{"formula": "ordered Sn₀.₇₅Si₀.₇₅Ge₀.₅C", "sg": "#156", "case": "pressure: 4 GPa", "xc": "PBEsol", "N(E) within ~0.4 eV of E_F [states/eV per atom]": 0.141}
{"formula": "CoCu₂S₃", "sg": "#59", "xc": "SCAN+rVV10", "N(E) within ~0.4 eV of E_F [states/eV per atom]": 0.560}